Computed values

[r2SCAN-D4//ωB97X-D3(BJ)] gaseous Te(NMe2), name: (dimethylamido)tellurium (remark: not checked against measurements): vertical ionization energy = 7.40 eV, adiabatic ionization energy = 7.45 eV, vertical electron affinity = 1.04 eV, adiabatic electron affinity = 1.52 eV, anion vertical detachment energy = 1.68 eV
[r2SCAN-D4//ωB97X-D3(BJ)] gaseous ZnF(OH), name: fluoro(hydroxo)zinc (remark: not checked against measurements): vertical ionization energy = 11.25 eV, adiabatic ionization energy = 11.22 eV, vertical electron affinity = 0.22 eV, adiabatic electron affinity = 0.61 eV, anion vertical detachment energy = 2.02 eV
[B2GP-PLYP-D3(BJ)//ωB97X-D3(BJ)] gaseous CuH(dmap), name: (1-dimethylamino-2-propoxo)hydridocopper (remark: not checked against measurements): vertical ionization energy = 8.59 eV, adiabatic ionization energy (the cation is rearranged) = 4.61 eV, adiabatic electron affinity = 2.32 eV
[B2GP-PLYP-D3(BJ)//ωB97X-D3(BJ)] gaseous SiMe2, name: dimethylsilicon (remark: not checked against measurements): vertical ionization energy = 8.11 eV, adiabatic ionization energy = 7.64 eV, vertical electron affinity = 0.27 eV, anion vertical detachment energy = 0.47 eV
[ωB97M-V//ωB97X-D3(BJ)] gaseous CrOCl3, name: trichlorooxochromium (remark: not checked against measurements; unsure, as CCSD(T) disagrees; the double hybrid and the other functionals disagree): vertical ionization energy = 10.63 eV, adiabatic ionization energy = 10.34 eV, anion vertical detachment energy = 5.06 eV
[ωB97M-V//ωB97X-D3(BJ)] gaseous SnCl3(OiPr), name: trichloro(isopropoxo)tin (remark: not checked against measurements): vertical ionization energy = 10.47 eV, vertical electron affinity = 0.80 eV, adiabatic electron affinity = 2.22 eV, anion vertical detachment energy = 3.57 eV
[r2SCAN-D4//ωB97X-D3(BJ)] gaseous Rh(acac)(C2H4), name: (acetylacetonato)(ethylene)rhodium (remark: not checked against measurements): vertical ionization energy = 6.99 eV, adiabatic ionization energy = 6.90 eV, vertical electron affinity = 0.66 eV, adiabatic electron affinity = 1.00 eV, anion vertical detachment energy = 1.79 eV
[PBE0-D3(BJ)//ωB97X-D3(BJ)] gaseous InMe3(CO), name: carbonyltrimethylindium (remark: not checked against measurements): vertical ionization energy = 8.64 eV, adiabatic ionization energy = 7.73 eV, adiabatic electron affinity = 0.58 eV, anion vertical detachment energy = 1.44 eV
[B2GP-PLYP-D3(BJ)//ωB97X-D3(BJ)] gaseous V(NMe2), name: (dimethylamido)vanadium (remark: not checked against measurements): vertical ionization energy = 6.15 eV, adiabatic ionization energy = 6.05 eV, vertical electron affinity = 0.51 eV, adiabatic electron affinity = 0.57 eV, anion vertical detachment energy = 0.59 eV
[CCSD(T)//ωB97X-D3(BJ)] gaseous SnH2(NH3), name: amminedihydridotin (remark: not checked against measurements): vertical ionization energy = 7.80 eV, adiabatic ionization energy = 7.34 eV, adiabatic electron affinity (the anion is in loosely held pieces) = 0.60 eV, anion vertical detachment energy (the anion is in loosely held pieces) = 1.38 eV
[CCSD(T)//ωB97X-D3(BJ)] gaseous SeCl(OiPr), name: chloro(isopropoxo)selenium (remark: not checked against measurements): vertical ionization energy = 8.81 eV, vertical electron affinity = 0.04 eV, adiabatic electron affinity = 1.65 eV, anion vertical detachment energy = 3.49 eV
[B2GP-PLYP-D3(BJ)//ωB97X-D3(BJ)] gaseous BHI, name: hydridoiodoboron (remark: not checked against measurements): vertical ionization energy = 8.19 eV, vertical electron affinity = 0.43 eV, adiabatic electron affinity = 1.02 eV, anion vertical detachment energy = 1.73 eV
[ωB97M-V//ωB97X-D3(BJ)] gaseous HF, name: hydrogen fluoride: vertical ionization energy = 16.10 eV
[PBE0-D3(BJ)//ωB97X-D3(BJ)] gaseous Zr(NMe2)(OH), name: (dimethylamido)(hydroxo)zirconium (remark: not checked against measurements; a ground state's spin is unsure): vertical ionization energy = 5.86 eV, adiabatic ionization energy = 5.58 eV, vertical electron affinity = 0.29 eV, adiabatic electron affinity = 0.45 eV
[CCSD(T)//ωB97X-D3(BJ)] gaseous InF2(OH), name: difluoro(hydroxo)indium (remark: not checked against measurements): vertical ionization energy = 12.40 eV, adiabatic ionization energy = 11.27 eV, vertical electron affinity = 1.02 eV, adiabatic electron affinity = 2.03 eV, anion vertical detachment energy = 3.16 eV
[PBE0-D3(BJ)//ωB97X-D3(BJ)] gaseous Ir(MeCp)(CO)2, name: dicarbonyl(methylcyclopentadienyl)iridium (remark: not checked against measurements): vertical ionization energy = 7.52 eV, adiabatic ionization energy = 7.23 eV, adiabatic electron affinity = 0.23 eV, anion vertical detachment energy = 1.27 eV
[r2SCAN-D4//ωB97X-D3(BJ)] gaseous Co(O)H, name: hydridooxocobalt (remark: not checked against measurements): vertical ionization energy = 10.65 eV, adiabatic ionization energy (the cation is rearranged) = 7.09 eV, vertical electron affinity = 2.13 eV, adiabatic electron affinity = 2.14 eV, anion vertical detachment energy = 2.20 eV
[r2SCAN-D4//ωB97X-D3(BJ)] gaseous AlBr3(NHMe2), name: tribromo(dimethylamine)aluminium (remark: not checked against measurements): vertical ionization energy = 9.26 eV, adiabatic ionization energy = 9.12 eV, adiabatic electron affinity = 0.21 eV, anion vertical detachment energy = 1.88 eV
[PBE0-D3(BJ)//ωB97X-D3(BJ)] gaseous SiBr(OMe)3, name: bromotrimethoxysilane (remark: not checked against measurements): vertical ionization energy = 10.07 eV, adiabatic ionization energy = 9.62 eV
[ωB97M-V//ωB97X-D3(BJ)] gaseous Ni(CO)(PF3), name: carbonyl(trifluorophosphine)nickel (remark: not checked against measurements; the double hybrid and the other functionals disagree): vertical ionization energy = 7.88 eV, adiabatic ionization energy = 7.19 eV, vertical electron affinity = 0.37 eV, adiabatic electron affinity = 0.64 eV, anion vertical detachment energy = 0.94 eV
[CCSD(T)//ωB97X-D3(BJ)] gaseous PtCl, name: platinum monochloride (remark: not checked against measurements): vertical ionization energy = 9.65 eV
[B2GP-PLYP-D3(BJ)//ωB97X-D3(BJ)] gaseous WOF, name: fluorooxotungsten (remark: not checked against measurements): vertical ionization energy = 9.38 eV, adiabatic ionization energy = 8.68 eV, vertical electron affinity = 1.73 eV
[r2SCAN-D4//ωB97X-D3(BJ)] gaseous Zr(OEt)3, name: triethoxozirconium (remark: not checked against measurements): vertical ionization energy = 5.97 eV, adiabatic ionization energy = 5.72 eV, vertical electron affinity = 0.11 eV, adiabatic electron affinity = 0.18 eV, anion vertical detachment energy = 0.19 eV
[r2SCAN-D4//ωB97X-D3(BJ)] gaseous RuO2H2, name: dihydridodioxoruthenium (remark: not checked against measurements; the double hybrid and the other functionals disagree): vertical ionization energy = 10.83 eV